Calculated properties

When the neutral O vacancy (site 1 of 4) in monoclinic TeSO4 [Cc] (24-atom supercell) is calculated with HSE06, the calculated largest eigenvalue gap in the neighborhood of the Fermi level is 3.168 eV and the calculated energy gap between occupied and unoccupied states is 3.168 eV.
We ran HSE06 on As substituting for Ge in trigonal SrInGeH [P3m1] (1 in every 9 substituted) and found that its calculated largest eigenvalue gap in the neighborhood of the Fermi level is 0.761 eV and its calculated energy gap between occupied and unoccupied states is 0.000 eV.
When Te substituting for Br in a sheet of scandium bromide (1 in every 24 substituted) is calculated with sX-LDA, the calculated largest eigenvalue gap in the neighborhood of the Fermi level is 1.573 eV, the calculated energy gap between occupied and unoccupied states is 1.408 eV, the total magnetic moment per cell is 1 μB and the maximum local spin moment is 0.675 μB.
When Cd substituting for Mg (4-fold site) in orthorhombic magnesium orthosilicate [Cmc2_1] (1 in every 20 substituted) is calculated with r2SCANh, the calculated largest eigenvalue gap in the neighborhood of the Fermi level is 6.051 eV and the calculated energy gap between occupied and unoccupied states is 6.051 eV. In the lab, undoped Mg2SiO4 (forsterite, Pnma) shows an optical gap of 7.5 eV (single crystal, onset of absorption, possibly excitonic, band gap may be higher, optical transmission).